compound; symmetry; case; method; result
(112) Li2La2Si3 surface; Cmcm, orthorhombic; -; r2SCAN meta-GGA; surface energy 0.99 J/m²
BaAu3Cd2; Cmcm; -; r2SCAN meta-GGA; "shear modulus 15 GPa; Young's modulus 42 GPa"
IrSbTe; P213, cubic; temperature: 600, bands: hse06, carriers: holes, doping: 19; phonons at Γ and the response to a field (r2SCAN); "static permittivity, as AMSET was given it 23.3; polar phonon's effective energy 24 meV"
CaNi5Si2; I4/mmm, tetragonal; -; r2SCAN meta-GGA; "density 6.54 g/cm³; energy above competing phases 228 meV/atom; cohesive energy 4.59 eV/atom; states at Fermi level 0.31 per eV per atom"